First-principles data

Q: What does PBEsol give for cubic Y₂CuAu (Fm3̄m)?
A: The density of states within about 0.2 eV of the Fermi energy is 0.564 states/eV per atom and the average vF is 4.366 10⁵ m/s.

Q: What does HSE06 give for orthorhombic BaSrCu₃O₅ (Amm2) (under biaxial strain of -3% in the (001) plane, other dimensions fixed)?
A: The density of states within about 0.2 eV of the Fermi energy is 0.236 states/eV per atom, the total energy per atom referenced to zero strain is 18.13 meV per atom and the ⟨σ∥⟩ (tension positive) is -7.370 GPa.

Task: estimate the LDA result for tetragonal Ag₂CuSnS₄ (I4̄).
Answer: density of states within about 0.2 eV of the Fermi energy 0.545 states/eV per atom

Task: estimate the r²SCAN result for tetragonal ScMo₂Si₂ (P4/mbm) (in the ScNb₂Si₂ lattice).
Answer: density of states within about 0.2 eV of the Fermi energy 0.649 states/eV per atom

Q: What does LDA give for orthorhombic Ca₂CoNiIn₄ (Amm2) (in the Ca₂NiAuIn₄ lattice)?
A: The density of states within about 0.2 eV of the Fermi energy is 0.725 states/eV per atom, the spin polarization near EF is -19.12 % and the maximum site-projected spin moment is 0.471 Bohr magnetons.

Task: estimate the MS-PBEl result for tetragonal Ta₂Co (I4/mcm).
Answer: density of states within about 0.2 eV of the Fermi energy 0.858 states/eV per atom

Task: estimate the HSE06 result for orthorhombic YLaCu (Cmcm).
Answer: density of states within about 0.2 eV of the Fermi energy 1.104 states/eV per atom

Q: What does SG4 give for hexagonal Lu₂Mg (P6₃/mmc) (in the Lu₂In lattice)?
A: The density of states within about 0.2 eV of the Fermi energy is 1.202 states/eV per atom.

Q: What does BEEF-vdW give for Ti4IrZn3 (P4/mmm)?
A: The density of states within about 0.2 eV of the Fermi energy is 0.890 states/eV per atom.

Task: estimate the r2SCAN+rVV10 result for trigonal TaMoS₃Te (P3m1) (under biaxial strain of +2% in the (0001) plane, other dimensions fixed) (remark: doubtful: a missing or small moment may come from starting with too little spin, or none).
Answer: density of states within about 0.2 eV of the Fermi energy 0.556 states/eV per atom and maximum site-projected spin moment 0.000 Bohr magnetons

Task: estimate the LDA result for orthorhombic BaMg₂Zn₂ (Cmmm) (remark: doubtful).
Answer: density of states within about 0.2 eV of the Fermi energy 0.605 states/eV per atom

Q: What does r²SCAN give for Ta4Ge3Sn (Pm)?
A: The density of states within about 0.2 eV of the Fermi energy is 0.515 states/eV per atom.

Q: What does r2SCAN+rVV10 give for orthorhombic CaLaAuCu (Amm2) (in the CaLaPdCu lattice)?
A: The density of states within about 0.2 eV of the Fermi energy is 0.693 states/eV per atom and the average vF is 3.783 10⁵ m/s.

Task: estimate the LDA result for LaTiAu2Zn (I-4m2).
Answer: density of states within about 0.2 eV of the Fermi energy 0.968 states/eV per atom

Task: estimate the N12 result for orthorhombic YRuCu (Imma) (-2% equibiaxial strain in (001)).
Answer: density of states within about 0.2 eV of the Fermi energy 0.580 states/eV per atom

Task: estimate the HSE06 result for cubic Nb₃CrC₄ (Pm3̄m) (-2% equibiaxial strain in (001)).
Answer: density of states within about 0.2 eV of the Fermi energy 0.244 states/eV per atom, spin polarization near EF -16.56 %, maximum site-projected spin moment 2.442 Bohr magnetons, total energy per atom referenced to zero strain 20.44 meV per atom and ⟨σ∥⟩ (tension positive) -16.39 GPa

Task: estimate the r²SCAN result for tetragonal BaRuAs (P4/nmm) (-2% equibiaxial strain in (001)).
Answer: density of states within about 0.2 eV of the Fermi energy 0.624 states/eV per atom, total energy per atom referenced to zero strain 8.641 meV per atom and ⟨σ∥⟩ (tension positive) -2.375 GPa

Q: What does HSE06 give for hexagonal Ti₄O₂PSe (P6̄m2)?
A: The density of states within about 0.2 eV of the Fermi energy is 0.449 states/eV per atom.

Task: estimate the r2SCAN+SOC result for orthorhombic HfAu (Pmma).
Answer: density of states within about 0.2 eV of the Fermi energy 0.977 states/eV per atom and average vF 3.439 10⁵ m/s

Task: estimate the r²SCAN result for AlInPBi (Pmm2).
Answer: density of states within about 0.2 eV of the Fermi energy 0.024 states/eV per atom

Q: What does PBEsol give for orthorhombic AlCu (Cmcm)?
A: The density of states within about 0.2 eV of the Fermi energy is 0.278 states/eV per atom, the average vF is 9.879 10⁵ m/s, the polarization-averaged intraband plasma energy is 8.399 eV and the directionally averaged resistivity–mean free path product is 8.285 10⁻¹⁶ Ω m².

Task: estimate the PBEsol result for orthorhombic Pt₅Al₃ (Cmmm).
Answer: density of states within about 0.2 eV of the Fermi energy 0.310 states/eV per atom, Voigt–Reuss–Hill shear modulus 82.92 GPa, VRH-averaged elastic modulus E 221.8 GPa, Poisson's ratio (Voigt–Reuss–Hill average) 0.337, isotropic aggregate VP 4.711 km/s and polycrystalline shear wave velocity 2.334 km/s

Q: What does HSE06 give for tetragonal TiVGe (I4/mmm) (-0.5% [100] uniaxial strain)?
A: The density of states within about 0.2 eV of the Fermi energy is 0.414 states/eV per atom, the total energy per atom referenced to zero strain is -0.035 meV per atom and the stress along the uniaxial loading direction (positive for tension) is 0.094 GPa.

Q: What does r2SCAN-L give for tetragonal MnZnSn (P4/nmm) (remark: not the ground state)?
A: The density of states within about 0.2 eV of the Fermi energy is 0.555 states/eV per atom, the spin polarization near EF is -25.85 % and the maximum site-projected spin moment is 3.392 Bohr magnetons.

Task: estimate the optPBE-vdW result for Ti2VMoN2 (Imm2) (-3% uniaxial strain along [001]).
Answer: density of states within about 0.2 eV of the Fermi energy 0.793 states/eV per atom, total energy per atom referenced to zero strain 6.097 meV per atom and stress along the uniaxial loading direction (positive for tension) -4.976 GPa

Q: What does PBEsol give for orthorhombic Ti₂RuMoN₂ (Imm2)?
A: The density of states within about 0.2 eV of the Fermi energy is 0.385 states/eV per atom, the Voigt–Reuss–Hill shear modulus is 126.3 GPa, the VRH-averaged elastic modulus E is 326.0 GPa, the polarization-averaged intraband plasma energy is 3.077 eV, the directionally averaged resistivity–mean free path product is 18.83 10⁻¹⁶ Ω m² and the Poisson's ratio (Voigt–Reuss–Hill average) is 0.291.

Task: estimate the PBEsol result for tetragonal TiGe₃ (I4/mmm) (in the TiGa₃ lattice).
Answer: density of states within about 0.2 eV of the Fermi energy 0.568 states/eV per atom and average vF 4.595 10⁵ m/s

Q: What does LAK give for CsCl-type TiRu?
A: The density of states within about 0.2 eV of the Fermi energy is 0.207 states/eV per atom and the average vF is 7.103 10⁵ m/s.

Q: What does LAK give for tetragonal Ca₂PdIn (P4/mmm)?
A: The density of states within about 0.2 eV of the Fermi energy is 0.414 states/eV per atom.

Q: What does r²SCAN give for orthorhombic La₃P₂Se (Immm) (in the La₃P₂S lattice)?
A: The density of states within about 0.2 eV of the Fermi energy is 0.286 states/eV per atom.

Q: What does r2SCAN+rVV10 give for tetragonal LaNiGe₂Sn (I4mm)?
A: The density of states within about 0.2 eV of the Fermi energy is 0.257 states/eV per atom.

Q: What does SOGGA give for orthorhombic Ba₂Mn₄PbGe₃ (Amm2)?
A: The density of states within about 0.2 eV of the Fermi energy is 0.548 states/eV per atom, the spin polarization near EF is -18.45 % and the maximum site-projected spin moment is 2.195 Bohr magnetons.